With r2SCAN, we obtain for HgMo₃Se₆ (P6̄m2, No. 187) an ε∞ of 13.52.